DFT results

We ran HSE06@PBE on a neutral Si-on-Ge antisite defect (Si$_\text{Ge}$) (site 2 of 2) in ordered Ge$_{0.75}$Si$_{0.25}$O$_2$ (space group P2/m, No. 10) (48-atom cell) and found that its computed maximum gap around the Fermi energy is 4.367 eV and its computed gap between the highest occupied and lowest unoccupied levels is 4.367 eV.
When Al-site Ti (Ti$_\text{Al}$) (site 1 of 2) in ScInAl$_2$O$_6$ (space group R3, No. 146) (1 in 8) is calculated with r2SCAN, the max. atomic spin moment m$_s$ is 0.645 Bohr magnetons.